{"compound": "Si3 U1", "space_group": "Pm3̄m, No. 221", "system": "strontium substituting for uranium, 1 out of 8", "method": "DFT (r2SCAN)", "remark": "doubtful", "substitution energy E_sub [eV]": 2.70}
{"compound": "As2 Ga4 In3 P5", "space_group": "R3m, No. 160", "system": "silicon substituting for gallium (site 3 of 4), 1 out of 12", "method": "DFT (r2SCAN)", "remark": "doubtful", "total magnetic moment per cell [μ_B]": 0.076, "maximum atom-resolved spin moment [μ_B]": 0.007}